DFT results

crystal	symmetry	case	method	result
monoclinic Co1 Si2 Ta2	C2/m, no. 12	-	HSE	density of states within about 0.2 eV of the Fermi level 0.259 states/eV per atom
tetragonal Cu3 Ni1 (110) surface	P4/mmm, no. 123	7.1 Å thick film	HISS	density of states within about 0.2 eV of the Fermi level 0.294 states/eV per atom
β-USi2 (11-20) surface	P6/mmm, no. 191	4.0 Å thick film	LDA	density of states within about 0.2 eV of the Fermi level 2.275 states/eV per atom; spin polarisation near the Fermi level 77.71 %; largest spin moment on one atom 1.708 μB
tetragonal Pt1 V8 (101) surface	I4/mmm, no. 139	11.4 Å thick film	GGA-PBEsol	density of states within about 0.2 eV of the Fermi level 1.112 states/eV per atom